When a Zr interstitial in m-ZrO2 (charge -1, spin 1/2, about C1 symmetry, nucleus: Zr with 6 O at 2.13 to 2.48 Å and 2 Zr at 2.63 to 2.67 Å, part of the defect, 2.67 Å from the atom with the most spin) is calculated with r2SCAN on HSE06 geometries (remark: hardly checked against measurements for such a metal; the orbital term is left out, and may be large; the isotropic part lacks core polarization; in a test radical the isotropic part was over 25% off the all-electron value), the anisotropic component (A∥ − A_iso)/2 of the ⁹¹Zr hyperfine tensor is -25.6 MHz.